First-principles data

Al₅As₄Sb (space group R3m), substitutional Hg on the Al site (site 1 of 5), on 1 of 20 sublattice sites / DFT (LDA) (remark: doubtful) / M_tot per cell 0.000 μB / maximum site-projected spin moment 0.000 μB